DFT results

crystal & symmetry & system & functional & remark & result \\
\hline
Hf4 Ni1 Si1 & P4/mcc, no. 124 & - & r²SCAN & - & D_calc 12.16 g/cm³; decomposition energy (negative if stable) 40 meV per atom; atomisation energy per atom 6.32 eV per atom; N(EF) 0.73 per eV per atom \\
In1 Nd1 Ni2 & Pmma, no. 51 & - & r²SCAN & - & D_calc 8.40 g/cm³; decomposition energy (negative if stable) -12 meV per atom; N(EF) 0.55 per eV per atom \\
TcFe4 & Fmmm & (010) surface & r²SCAN & - & electron work function 4.7 eV \\
Ge1 Pd1 Sb1 & P21/c, no. 14 & (100) slab & r²SCAN & on (100), S next to Sb, H to Pd & r²SCAN barrier height ΔE‡ for dissociating adsorbed H2S 0.52 eV; r²SCAN barrier height Eb for dissociative chemisorption of gaseous H2S 0.15 eV; TS energy for H2S bond scission calculated with the r2SCAN meta-GGA 0.152 eV \\
N1 Nb1 Sc2 & Immm, no. 71 & - & r²SCAN & - & D_calc 4.80 g/cm³; decomposition energy (negative if stable) 205 meV per atom; atomisation energy per atom 5.72 eV per atom; N(EF) 0.76 per eV per atom \\
Na8 O6 Zr1 & R-3, no. 148 & - & r²SCAN & - & E_f -1.9 eV per atom \\
Al4 Os3 Pt1 & Pmmm, no. 47 & (010) slab & r²SCAN & - & E_surf 2.5 J m⁻² \\
Yb2Zn17 & R-3m & (0001) surface & RPBE & relaxed again to a volume 10% larger than its try's & RPBE adsorption energy of C 2.72 eV \\